Calculated properties

Crystal	Space group	Case	Functional	Computed electronic band gap [eV]
Co₂NiSi₆ (cobalt nickel silicide)	I4/mmm, no. 139	(110)-plane biaxial strain: +0.8%	DFT (PBEsol)	0.00